We ran a mean-field microkinetic model on rev-vdW-DF2 (worse than guessing on published processes) on AB-type thermal ALD of Ru on Ru(0001) (A = CpRu(CO)2Me, B = H$_2$O) (doses: 10 Pa for 2 s then 100 Pa for 10 s, with 5 s purges) (remark: this model missed its lab check; the model has no sink for the precursor's carbon, so any that stays limits growth; self-limited growth) and found that its net Ru deposition per ALD cycle at 400 °C is 3.2 atoms/nm².